Simulation summary

We ran PBEsol on strontium sulfite in P2_1/m, No. 11 and found that its mean S–neighbor distance (3 nearest neighbors) is 1.544 angstrom.
We ran rev-vdW-DF2 on SnGe3TeSe2S in Pm, No. 6 (superlattice, 2/2 stacking) and found that its mean S–neighbor distance (3 nearest neighbors) is 2.548 angstrom and its mean Te–neighbor distance (3 nearest neighbors) is 2.830 angstrom.